{"formula": "SiO2 (amorphous, ordinary density, from bond switching)", "case": "reaction Si-O + HBr → Si-Br + H-O of one molecule with one Si-O bond, molecular precursor state at one 122° Si–O–Si bridge selected for a low transition state, bond to be broken 1.62 Å, 4 O on the attacked Si, 2 Si on the leaving O", "xc": "r2SCAN+rVV10", "remark": "the glass is a bond-switching model", "Bader charge of the attacked Si [e]": 3.26, "Bader charge of the leaving O [e]": -1.61, "Bader charge of the molecule's Br [e]": -0.21, "Bader charge of the transferred H [e]": 0.24}
{"formula": "amorphous La2Si2O7", "case": "reaction Si-O + H2S → Si-SH + H-O of one molecule with one Si-O bond, at one 1.61 Å bond picked for a low transition state, with the attacked Si bonded to 4 O, and the leaving O to 1 Si and 2 La at angles of 99° and 109° to the bond, before the molecule comes", "xc": "r2SCAN+rVV10", "remark": "a learned potential made the glass", "Bader charge of the attacked Si [e]": 3.21, "Bader charge of the leaving O [e]": -1.52}
{"formula": "amorphous hydrogenated silicon carbide (a-SiC:H) containing 42 at.% hydrogen (Si40C44H60 model)", "case": "reaction Si-C + HBr → Si-Br + H-C of one molecule with one Si-C bond, at one 1.9 Å bond picked for a low transition state, with the attacked Si bonded to 4 C, and the leaving C to 4 Si at angles of 84°, 104° and 136° to the bond, before the molecule comes", "xc": "r2SCAN+rVV10", "remark": "the glass is a bond-switching model", "Bader charge of the attacked Si [e]": 2.78, "Bader charge of the leaving C [e]": -2.71}
{"formula": "non-crystalline SiOₓ of composition x = 1.5 (Si44O66 cell)", "case": "reaction Si-Si + HCl → Si-Cl + H-Si of one molecule with one Si-Si bond, at one 2.38 Å bond picked for a low transition state, with the attacked Si bonded to 3 O and 1 Si, and the leaving Si to 2 O and 2 Si at angles of 108°, 108° and 115° to the bond, at the transition state", "xc": "r2SCAN+rVV10", "remark": "the glass is a bond-switching model; other bonds change too; the highest of 2 saddles", "Bader charge of the attacked Si [e]": 3.05, "Bader charge of the leaving Si [e]": 1.87, "Bader charge of the molecule's Cl [e]": -0.63, "Bader charge of the transferred H [e]": -0.63}
{"formula": "non-crystalline Hf2Si2O5N2", "case": "reaction Si-O + H2 → Si-H + H-O of one molecule with one Si-O bond, at one typical 1.63 Å bond, attacked Si bonded to 1 O and 3 N, leaving O bonded to 2 Si at 132° to the bond, before the molecule arrives", "xc": "r2SCAN+rVV10", "remark": "a learned potential made the glass", "Bader charge of the attacked Si [e]": 3.12, "Bader charge of the leaving O [e]": -1.64}
{"formula": "non-crystalline Zn2SiO4", "case": "reaction Si-O + NH3 → Si-NH2 + H-O of one molecule with one Si-O bond, single bond site chosen for a low-lying transition state (Si–O, 1.6 Å), Si attacked with 4 O bonded, O leaving with 1 Si and 1 Zn bonded at 109° to the bond, in the final (product) state", "xc": "r2SCAN+rVV10", "remark": "a learned potential made the glass; other bonds change too", "Bader charge of the attacked Si [e]": 3.20, "Bader charge of the leaving O [e]": -1.25, "Bader charge of the molecule's N [e]": -1.65, "Bader charge of the transferred H [e]": 0.60}
{"formula": "H12Si108 model of a-Si:H with 10% H", "case": "reaction Si-H + CH3OH → Si-OCH3 + H2 of one molecule with one Si-H bond, at one 1.49 Å bond picked as typical, with the attacked Si bonded to 1 H and 3 Si, and the leaving H to 1 Si, with the molecule beside it, before it reacts", "xc": "r2SCAN+rVV10", "remark": "a learned potential made the glass", "Bader charge of the attacked Si [e]": 0.60, "Bader charge of the leaving H [e]": -0.64, "Bader charge of the molecule's O [e]": -1.19, "Bader charge of the transferred H [e]": 0.60}
{"formula": "amorphous Si28B6P4O75 (BPSG, 3 B : 2 P : 14 Si)", "case": "reaction Si-O + HCl → Si-Cl + H-O of one molecule with one Si-O bond, in the activated complex for reaction at Si in 4-fold O coordination, cleaving a typical 1.61 Å bond to O that links 2 Si at an angle of 150°", "xc": "r2SCAN+rVV10", "remark": "the glass is a bond-switching model", "Bader charge of the attacked Si [e]": 3.23, "Bader charge of the leaving O [e]": -1.53, "Bader charge of the molecule's Cl [e]": -0.71, "Bader charge of the transferred H [e]": 0.66}
{"formula": "amorphous SiOₓ with x = 1.75 (modelled as Si40O70)", "case": "reaction Si-O + HCl → Si-Cl + H-O of one molecule with one Si-O bond, at one 1.65 Å bond picked for a low transition state, with the attacked Si bonded to 3 O and 1 Si, and the leaving O to 2 Si at an angle of 135° to the bond, at the transition state", "xc": "r2SCAN+rVV10", "remark": "the glass is a bond-switching model", "Bader charge of the attacked Si [e]": 2.28, "Bader charge of the leaving O [e]": -1.47, "Bader charge of the molecule's Cl [e]": -0.73, "Bader charge of the transferred H [e]": 0.65}
{"formula": "porous methylated silica glass (SiCOH) containing two CH3 groups per three Si (modeled by Si27C18O45H54)", "case": "reaction Si-CH3 + H2S → Si-SH + CH4 of one molecule with one Si-CH3 bond, molecule in place before attack on Si with 3 O and 1 C ligands, at one bond of length 1.84 Å selected for a low TS, leaving C attached to 3 H and 1 Si at 111°, 111° and 111° relative to the bond", "xc": "r2SCAN+rVV10", "remark": "the glass is a bond-switching model", "Bader charge of the attacked Si [e]": 3.16, "Bader charge of the leaving C [e]": -0.70, "Bader charge of the molecule's S [e]": 0.02, "Bader charge of the transferred H [e]": -0.02}
{"formula": "amorphous carbon-doped silicon oxide (SiCOH) with a methyl/Si molar ratio of unity (represented by Si22C22O33H66)", "case": "reaction Si-CH3 + H2S → Si-SH + CH4 of one molecule with one Si-CH3 bond, once the molecule has reacted with one 1.85 Å bond taken as typical, where the attacked silicon was bonded to 3 O and 1 C and the departing carbon to 3 H and 1 Si, making angles of 110°, 111° and 112° with the bond", "xc": "r2SCAN+rVV10", "remark": "the glass is a bond-switching model", "Bader charge of the attacked Si [e]": 3.14, "Bader charge of the molecule's S [e]": -0.69}